DFT results

With transition-state theory on optB88-vdW//r2SCAN+rVV10 (no better than guessing on published processes), we obtain for the initial uptake of tetrakis(dimethylamido)hafnium after the inhibitor butylphosphonic acid (100 Pa; a full layer wherever it stays) on pair of bare Cu(111) and, as its reference, amorphous SiO$_{2}$ with 4.1 OH/nm² (10 Pa precursor partial pressure) (remark: r2SCAN+rVV10 missed its lab check on sticking probabilities; first steps on ideal surfaces, not a film's selectivity; one patch of a glass that a learned potential made; the slab has a lower form; this approach missed its lab check on selectivity; uptake on Cu(111) may be too low; uptake on SiO2 is rough) a log10 of the uptake selectivity for Cu(111) over SiO$_{2}$ (ratio of rates) at 150 °C of -31.2, a log10 of the uptake selectivity for Cu(111) over SiO$_{2}$ (ratio of rates) at 250 °C of -25.3 and a log10 of the uptake selectivity for Cu(111) over SiO$_{2}$ (ratio of rates) at 350 °C of -21.3.